DFT results

RPBE//rev-vdW-DF2 predicts that AlF2I adsorbed on Al-terminated D023-ZrAl3(110) (remark: the same calculation in rev-vdW-DF2 missed its lab check on binding energies) has a harmonic free energy of adsorption at 10 Pa (200 °C) of -0.34 eV, a harmonic free energy of adsorption at 10 Pa (300 °C) of -0.07 eV and a harmonic free energy of adsorption at 10 Pa (400 °C) of 0.20 eV. optB88-vdW//rev-vdW-DF2 gives PF3 adsorbed on the (010) surface of NiSi with mixed Ni/Si termination (lattice parameters b < a < c) (remark: the same calculation in rev-vdW-DF2 missed its lab check on binding energies) a harmonic free energy of adsorption at 10 Pa (200 °C) of 0.22 eV, a harmonic free energy of adsorption at 10 Pa (300 °C) of 0.46 eV and a harmonic free energy of adsorption at 10 Pa (400 °C) of 0.71 eV. r2SCAN+rVV10//rev-vdW-DF2 predicts that Al(N(CH3)2)Cl2 adsorbed on Al/Cu-terminated η2-CuAl(001) (axes b < c < a) (remark: the same calculation in rev-vdW-DF2 missed its lab check on binding energies) has a harmonic free energy of adsorption at 10 Pa (200 °C) of -1.44 eV, a harmonic free energy of adsorption at 10 Pa (300 °C) of -1.15 eV and a harmonic free energy of adsorption at 10 Pa (400 °C) of -0.87 eV. optB88-vdW//rev-vdW-DF2 gives CF2CCHC(CF2)OH adsorbed on Al/Cu-terminated θ-CuAl2(101) (remark: the same calculation in rev-vdW-DF2 missed its lab check on binding energies) a harmonic free energy of adsorption at 10 Pa (200 °C) of -0.92 eV, a harmonic free energy of adsorption at 10 Pa (300 °C) of -0.61 eV and a harmonic free energy of adsorption at 10 Pa (400 °C) of -0.30 eV. optB88-vdW//rev-vdW-DF2 predicts that Ni(CH2CHCH2)2 on Al-terminated Ni2Al3(10-11) (remark: the same calculation in rev-vdW-DF2 missed its lab check on binding energies; some starts fell apart, so it may be short-lived) has a harmonic free energy of adsorption at 10 Pa (200 °C) of -2.21 eV, a harmonic free energy of adsorption at 10 Pa (300 °C) of -1.95 eV and a harmonic free energy of adsorption at 10 Pa (400 °C) of -1.69 eV. r2SCAN+rVV10//rev-vdW-DF2 predicts that Rh(100) with adsorbed CH3F (remark: the same calculation in rev-vdW-DF2 missed its lab check on binding energies) has a harmonic free energy of adsorption at 10 Pa (200 °C) of 0.62 eV, a harmonic free energy of adsorption at 10 Pa (300 °C) of 0.81 eV and a harmonic free energy of adsorption at 10 Pa (400 °C) of 1.00 eV. r2SCAN+rVV10//rev-vdW-DF2 gives AlHF2 adsorbed on Al-terminated NiAl(100) (remark: the same calculation in rev-vdW-DF2 missed its lab check on binding energies) a harmonic free energy of adsorption at 10 Pa (200 °C) of -1.58 eV, a harmonic free energy of adsorption at 10 Pa (300 °C) of -1.32 eV and a harmonic free energy of adsorption at 10 Pa (400 °C) of -1.06 eV.